DFT results

## MgCd3Te4 (P-43m), interstitial P
the study of a defect (r2SCAN+rVV10, against HSE06's band edges, with one trapped carrier's self-interaction removed) results
defect's formation energy in mid-gap, under the growth that favours it: 2.46 eV
interstitial's formation energy in mid-gap, from its element: 2.46 eV

## CaFe2O4-type SrIn₂O₄, Mo_{In} defect
the study of a defect (r2SCAN, against HSE06's band edges) results
defect's formation energy in mid-gap, under the growth that favours it: -1.17 eV

## zinc-blende BeS (F-43m), P on S's site
the study of a defect (r2SCAN, against HSE06's band edges, with one trapped carrier's self-interaction removed) results
defect's formation energy in mid-gap, under the growth that favours it: 1.02 eV

## antiferroelectric PbZrO₃, Sr_{Zr} defect
the study of a defect (r2SCAN, against HSE06's band edges) results
defect's formation energy in mid-gap, under the growth that favours it: 0.98 eV

## Sr₄Bi₂O (I4mm), Lu_{Sr} defect
the study of a defect (r2SCAN+rVV10, against HSE06's band edges) results
defect's formation energy in mid-gap, under the growth that favours it: 0.35 eV
defect's formation energy in mid-gap on its cheapest site, under the growth that favours it: 0.35 eV

## Sb₃AsS₆ (Pmc2₁), Sn_{As} defect
the study of a defect (r2SCAN+rVV10, against HSE06's band edges) results
defect's formation energy in mid-gap, under the growth that favours it: 0.33 eV

## Lu₃Ga₅O₁₂ (Ia3̄d), Znᵢ defect
the study of a defect (r2SCAN, against HSE06's band edges, with one trapped carrier's self-interaction removed) results
defect's formation energy in mid-gap, under the growth that favours it: 2.45 eV
interstitial's formation energy in mid-gap, from its element: 2.45 eV

## La2Ti2O7 (P21), V on Ti's site
the study of a defect (r2SCAN, against HSE06's band edges) results
defect's formation energy in mid-gap, under the growth that favours it: -0.38 eV

## Cu₂SiTe₂Se (Cmc2₁), Coᵢ defect
the study of a defect (r2SCAN, against HSE06's band edges) results
defect's formation energy in mid-gap, under the growth that favours it: 1.95 eV
interstitial's formation energy in mid-gap, from its element: 1.29 eV

## Pb₂SbI (R3̄m), Gaᵢ defect
the study of a defect (r2SCAN+rVV10, against HSE06's band edges) results
defect's formation energy in mid-gap, under the growth that favours it: 1.92 eV
interstitial's formation energy in mid-gap, from its element: 1.73 eV

## MgC₂₀N₂F₂₈ (P1̄), B_{C} defect
the study of a defect (r2SCAN+rVV10, against HSE06's band edges) results
defect's formation energy in mid-gap, under the growth that favours it: 3.69 eV

## Bi12SnO20 (I23), Pb on Bi's site
the study of a defect (r2SCAN, against HSE06's band edges) results
defect's formation energy in mid-gap, under the growth that favours it: 0.35 eV